DFT results

[r²SCAN ΔSCF on r²SCAN+rVV10 geometries] bare Ge(100) slab with p(2×2) dimer buckling, surface Ge atom (bonded to 3 Ge; 0.8 Å below the surface's top heavy atom; one of 4 alike) (remark: a 3p hole stands in for the 3d one): initial-state part of the Ge 3d5/2 shift (relative to the substrate's own line) = 0.31 eV
[r²SCAN ΔSCF on r²SCAN+rVV10 geometries] bare (0001) surface of α-Al2O3, Ge atom (in Cl3Ge; bonded to 3 Cl, and to O of the surface) of reacted GeCl4 (split into Cl3Ge (on Al and O) and Cl (on Al)), coverage 0.73 per nm² (remark: not checked against measurements; a 3p hole stands in for the 3d one; other products may be lower): initial-state part of the Ge 3d5/2 shift (relative to Ge bonded to 4 Cl in gaseous GeCl4) = -0.26 eV